Computed values

We ran r²SCAN on VO5As (space group #14) and found that its in-plane electron mass is 12 m_e, its density of states effective mass for electrons is 12 m_e, its effective density of states at the conduction band edge at 300 K is 1.1e+21 cm^-3, its energy separation to the next conduction band is 0.00 eV, its mh* is 10 m_e and its effective mass of holes within the layers is 8.6 m_e.
When Ba(OH)Cl·4H2O (space group #2) is calculated with r²SCAN+rVV10, the in-plane electron mass is 0.50 m_e, the density of states effective mass for electrons is 0.53 m_e, the effective density of states at the conduction band edge at 300 K is 9.6e+18 cm^-3, the energy separation to the next conduction band is 1.83 eV, the mh* is 10 m_e and the effective mass of holes within the layers is 8.3 m_e.
We ran r²SCAN+rVV10 on CmS2Br2 (space group #12) and found that its in-plane electron mass is 13 m_e, its density of states effective mass for electrons is 13 m_e, its effective density of states at the conduction band edge at 300 K is 1.1e+21 cm^-3, its energy offset of the next same-spin conduction band is 1.50 eV, its mh* is 17 m_e and its effective mass of holes within the layers is 26 m_e.
We ran r²SCAN+rVV10 on CeOBr2 (space group #11) and found that its in-plane electron mass is 23 m_e, its density of states effective mass for electrons is 26 m_e, its effective density of states at the conduction band edge at 300 K is 3.4e+21 cm^-3, its energy separation to the next conduction band is 0.00 eV, its mh* is 2.9 m_e and its effective mass of holes within the layers is 2.7 m_e.
We ran r²SCAN+rVV10 on C38H24Co2N6O10 (space group P-1) and found that its in-plane electron mass is 4.9 m_e, its density of states effective mass for electrons is 4.9 m_e, its effective density of states at the conduction band edge at 300 K is 2.7e+20 cm^-3, its energy offset of the next same-spin conduction band is 0.06 eV, its energy separation to the opposite-spin conduction band minimum is 0.08 eV and its density of states effective mass of holes is 13 m_e.
We ran r²SCAN+rVV10 on Cs3OF (space group #11) and found that its in-plane electron mass is 0.45 m_e, its density of states effective mass for electrons is 0.48 m_e, its effective density of states at the conduction band edge at 300 K is 8.3e+18 cm^-3, its energy separation to the next conduction band is 0.79 eV, its mh* is 5.5 m_e and its effective mass of holes within the layers is 3.8 m_e.
When LiClF (space group #2) is calculated with r²SCAN+rVV10, the in-plane electron mass is 14 m_e, the density of states effective mass for electrons is 10 m_e, the effective density of states at the conduction band edge at 300 K is 8.2e+20 cm^-3, the energy separation to the next conduction band is 3.50 eV, the mh* is 11 m_e and the effective mass of holes within the layers is 7.9 m_e.
We ran r²SCAN+rVV10 on the indium uranium bromide InUBr6 (space group #12) and found that its in-plane electron mass is 3.5 m_e, its density of states effective mass for electrons is 7.3 m_e, its effective density of states at the conduction band edge at 300 K is 4.9e+20 cm^-3, its energy offset of the next same-spin conduction band is 0.03 eV, its mh* is 1.5 m_e and its effective mass of holes within the layers is 1.0 m_e.
We ran r²SCAN+rVV10 on MgGeO3 (space group #11) and found that its in-plane electron mass is 0.37 m_e, its density of states effective mass for electrons is 0.39 m_e, its effective density of states at the conduction band edge at 300 K is 6.1e+18 cm^-3, its energy separation to the next conduction band is 1.82 eV, its mh* is 4.2 m_e and its effective mass of holes within the layers is 3.5 m_e.
We ran r²SCAN+rVV10 on the scandium indium sulfide ScInS3 (space group #11) and found that its in-plane electron mass is 0.79 m_e, its density of states effective mass for electrons is 1.9 m_e, its effective density of states at the conduction band edge at 300 K is 6.7e+19 cm^-3, its energy separation to the next conduction band is 0.00 eV, its mh* is 0.84 m_e and its effective mass of holes within the layers is 2.2 m_e.
We ran r²SCAN+rVV10 on CrSBr (space group #59) and found that its in-plane electron mass is 0.45 m_e, its density of states effective mass for electrons is 3.5 m_e, its effective density of states at the conduction band edge at 300 K is 1.6e+20 cm^-3, its energy offset of the next same-spin conduction band is 0.00 eV, its energy separation to the opposite-spin conduction band minimum is 1.02 eV and its mh* is 1.1 m_e.
We ran r²SCAN+rVV10 on the thallium bromide TlBr4 (space group #12) and found that its in-plane electron mass is 2.1 m_e, its density of states effective mass for electrons is 2.3 m_e, its effective density of states at the conduction band edge at 300 K is 9e+19 cm^-3, its energy separation to the next conduction band is 0.08 eV, its mh* is 3.1 m_e and its effective mass of holes within the layers is 3.6 m_e.